Computed values

| compound | symmetry | case | functional | remark | result | measured |
|---|---|---|---|---|---|---|
| In2GaAlS5O | Cm | -2.4% uniaxial strain along [010] | DFT (r2SCAN) | - | mean electron effective mass 0.20 electron masses | - |
| KCuWN2 | P-4m2 | - | PET-OMat-S (machine-learned potential) | - | lowest optical phonon at the zone centre (negative if imaginary) 45.61 cm⁻¹ | - |
| CuFeSeTe | Pmm2 | -1.6% biaxial strain in the (001) plane | rev-vdW-DF2 | doubtful | density of states within about 0.4 eV of the Fermi level 0.442 states/eV per atom | - |
| Mg7Ta | Fm-3m | +2% uniaxial strain along [001] | DFT (PBE) | - | energy relative to the unstrained cell 0.959 meV/atom; uniaxial stress, positive in tension 0.794 GPa | - |
| BN | - | two-dimensional crystal, -1% biaxial strain in its plane | PET-OMat-S (machine-learned potential) | - | lowest optical phonon at the zone centre (negative if imaginary) 778.1 cm⁻¹ | - |
| TiHf2NbO8 | Cmmm | +1.6% biaxial strain in the (001) plane | DFT (PBEsol) | - | longest distance from Hf to its first shell of neighbours 2.111 Å; strain normal to the (001) plane -1.084 % | - |
| HfZrSe4 | I-4m2 | +3% uniaxial strain along [001] | DFT (PBE) | - | calculated smallest direct gap 0.596 eV | - |
| Ge3Si3N8 | Pm | +1.5% biaxial strain in the (100) plane | DFT (PBEsol) | - | volume 11.6 Å³ per atom | - |
| Zn4S3Se | P3m1 | -2% biaxial strain in the (0001) plane | PET-OMat-S (machine-learned potential) | - | volume 20.4 Å³ per atom | - |
| ZnReS4 | P2/m | - | LDA (VWN) | - | density of states within about 0.2 eV of the Fermi level 0.460 states/eV per atom | - |
| TaMn3Zn4 | Cmmm | -1.5% biaxial strain in the (100) plane | PET-OMat-S (machine-learned potential) | - | volume 14.1 Å³ per atom | - |
| Sn6SSe5 | Amm2 | - | hybrid DFT (HSE06) | - | calculated smallest direct gap 0.508 eV | - |
| Na2Co4Zn2O7 | P4_2nm | - | PBE+U | - | lattice constant a 10.83 Å; lattice constant c 3.302 Å | - |
| KAu2Br3 | Cmcm | - | PET-OMAD-S (machine-learned potential) | - | formation energy -0.58 eV per atom | - |
| CaBaZr2O6 | P4/mmm | - | DFT (PBE) | - | volume 14.7 Å³ per atom | - |
| VNbC2 | R-3m | - | DFT-LDA | - | formation energy -0.58 eV per atom | - |
| Y2Sc2InN5 | I4/mmm | +1% biaxial strain in the (001) plane | DFT (PBE) | - | calculated band gap 0.36 eV | - |
| CdCoMn4O8 | F-43m | - | DFT (r2SCAN) | - | net magnetic moment 0.93 μB per atom | - |
| RhCo | R-3m | -1.5% biaxial strain in the (0001) plane | DFT (PBE) | - | strain normal to the (0001) plane 0.786 % | - |
| ScSbSeTe2 | - | two-dimensional crystal | DFT (r2SCAN) | doubtful | ionization potential 6.09 eV | - |
| W3S5Se | - | sheet, +2.25% uniaxial strain along a shortest lattice vector, other dimensions held | DFT (PBE) | doubtful | ionization potential 5.39 eV | - |
| BiSbTe3 | - | two-dimensional crystal | WC | - | electron affinity 4.52 eV | - |
| PbAl2HfO6 | P4/mmm | at 6 GPa | DFT (PBE) | doubtful | hole mass (harmonic mean over directions) 0.475 m_e | - |
| Ta2O5 | Cmmm | - | DFT (PBE) | - | formation energy -2.85 eV per atom | Ta2O5 (phase not stated): formation enthalpy -486 kcal/mol (298 K) |
| rock-salt ZnSe | - | - | DFT (PBE) | - | formation energy -0.40 eV per atom | ZnSe (F-43m): formation enthalpy -163 kJ/mol (298 K) |
| InBAl2Sb4 | Pmm2 | - | PET-OMAD-S (machine-learned potential) | - | shear modulus (Hill average) 26.91 GPa; Young's modulus (Hill average) 69.39 GPa | - |
| V6PtPd | P4/mmm | - | MACE-MPA-0 (machine-learned potential) | - | bulk modulus 201 GPa | - |
| YAg2 | I4/mmm | - | DFT (PBEsol) | - | density 8.235 g/cm³; mean distance to the nearest neighbour 2.979 Å; lattice constant a 3.671 Å; lattice constant c 9.118 Å; mean distance from the Y site to its 10 nearest neighbours 3.022 Å | a = 3.701, c = 9.201 Å (MoSi2 type) |
| PdCrO3 | C2/c | - | PBE+U | - | formation energy -1.31 eV per atom | - |
| Hg2CrO4 | - | two-dimensional crystal, on the lattice of Hg2MoO4 | DFT (PBE) | doubtful | electron affinity 5.52 eV | - |
| WSSe | - | two-dimensional crystal, +2% biaxial strain in its plane | RPBE | doubtful | electron affinity 4.54 eV | - |
| cubic Ag2O | - | -0.8% biaxial strain in the (110) plane | DFT (PBEsol) | doubtful: the gap is so narrow that the bands may be crossed or inverted | calculated band gap 0.02 eV | unstrained Ag2O (Pn-3m): band gap 1.2 eV (approximate value) |